Computed values

Task: estimate the r2SCAN meta-GGA result for rhombohedral CoTe (R3m) (remark: the magnetic order is undecided).
Answer: net spin moment 0.0 μB/atom

Q: What does r2SCAN meta-GGA give for cubic Hf₂ReRh (Fm3̄m)?
A: The net spin moment is 0.0 μB/atom.